Calculated properties

NiFe (space group R-3m) | MS-B86bl (remark: doubtful: it includes the strain energy of another functional's geometry) | heat of formation 0.00 eV/atom
Ti2MnIr2PdGa2 (space group P-4m2) | PET-OMat-S (machine-learned potential) | heat of formation -0.68 eV/atom
SrAuSn2 (space group Cmcm) | PET-MAD-S 1.6 (machine-learned potential) | heat of formation -0.60 eV/atom
ordered RbNaAgSb0.5P0.5 (space group Pm) | PET-MAD-S 1.6+D3(BJ) (machine-learned potential) | heat of formation -0.42 eV/atom
MgCdHg2S4 (space group P3m1) | MACE-MPA-0 (machine-learned potential) | heat of formation -0.58 eV/atom
Zr2PtNi3In2 (space group P-4m2) | r2SCAN | heat of formation -0.55 eV/atom
CaLa3Rh2Si2 (space group P1) | SevenNet-l3i5 (machine-learned potential) | heat of formation -0.75 eV/atom
GaSiGe2C3N (space group Pm) | PET-MAD-S 1.6+D3(BJ) (machine-learned potential) | heat of formation -0.07 eV/atom
Rb2Sn2PBi (space group P3m1) | PBEsol | heat of formation -0.27 eV/atom
Ca2MgPd4Al3 (space group P-4m2) | HSE06 (remark: doubtful: it includes the strain energy of another functional's geometry) | heat of formation -0.85 eV/atom
PbMgSeTe (space group Pmn21) | PET-OMat-S (machine-learned potential) | heat of formation -0.75 eV/atom
BAl2N2As (space group P3m1) | PBEsol | heat of formation -0.90 eV/atom
C4H10F4SnS2 (space group P21/c) | LDA | heat of formation -0.84 eV/atom
Mg3Cd3Se5Te (space group P3m1) | PBEsol | heat of formation -0.84 eV/atom
MgCuSTe (space group P4/mmm) | r2SCAN | heat of formation -0.65 eV/atom
ZrNbGaC (space group P3m1) | vdW-DF-cx (remark: doubtful: it includes the strain energy of another functional's geometry) | heat of formation -0.74 eV/atom